Computed values

Formula, Space group, expt., Theory, Bulk elastic modulus [GPa]
YPb3, #221, -, GGA-PBEsol, 57
cubic perovskite PbSnO3, Pm-3m, -, GGA-PBE, 145
ordered ZnS0.25Se0.5Te0.25, #156, -, GGA-PBEsol, 62
W3AlC2, #194, -, PET-MAD-S 1.6 (machine-learned potential), 244
ordered KCaCl2.5Br0.5, #65, -, PET-MAD-S 1.6+D3(BJ) (machine-learned potential), 25
NaAgSe, #129, -, GGA-PBE, 36
Ga5AlAs6, #8, -, MACE-MPA-0+D3(BJ) (machine-learned potential), 77
Hg3S2Te, I-4m2, -, PET-OMAD-S (machine-learned potential), 51
Sn3S5Se, #156, -, PET-MAD-S 1.6+D3(BJ) (machine-learned potential), 40
Na2Cd3Te4, #215, -, PET-OMAD-S (machine-learned potential), 29
SnO2, #61, "SnO2 (rutile, P42/mnm): bulk modulus 212.3 GPa", MACE-MPA-0 (machine-learned potential), 152
InGa2YN4, #156, -, PET-MAD-S 1.6 (machine-learned potential), 143